Task: estimate the hybrid DFT (HSE06) result for the point defect Au(Si) in β-Si₃N₄ (charge -2, spin 1/2, about C1 symmetry, nucleus: N with 2 Si at 1.65 Å and 1 Au at 2.06 Å, 2.06 Å from the atom with the most spin).
Answer: isotropic ¹⁴N hyperfine coupling a 4.96 MHz, axial ¹⁴N hyperfine coupling b (A∥ = a + 2b) 3.51 MHz, quadrupole coupling eQVzz/h of ¹⁴N -1.27 MHz, field-gradient asymmetry η 0.50, net spin on the atom (in its Voronoi cell) 0.061 electrons and net s spin on the atom (in its PAW sphere) 0.002 electrons